Calculated properties

formula & system & theory & remark & IR band intensity per simulation cell (electric field along the surface normal) [km/mol] \\
\hline
Si(100)-(2×1) with 0.5 ML OH and 0.5 ML H (one of each on every dimer, OH all on one side of the row) & band of the Si-O stretch of OH bonded to Si (one mode per cell) at the reacting site after the step O-H* + Hf(NEtMe)4 → O-Hf(NEtMe)3* + HNEtMe, 1.2 nm² cell & r2SCAN+rVV10 & not checked against measurements; this method's intensities are noisy on Si and Ge, and weak ones by twofold or more; the product may have lower forms & 15 \\
amorphous SiO2 surface model (OH coverage = 4.1 nm⁻²) & band of the antisymmetric C-H stretch of CH3 bonded to N (mixed with the antisymmetric C-H stretch of CH3 bonded to Si; the lower in wavenumber of 2 such; one mode per cell) at the reacting site before the step O-H* + O-SiMe2(NMe2)* → (O)2SiMe2* + HNMe2 (earlier: SiMe2(NMe2)2 binds at O-H and loses NMe2 as HNMe2), 1.5 nm² cell & rev-vdW-DF2 & not checked against measurements; one small patch, and a learned potential made the glass & 1.3 \\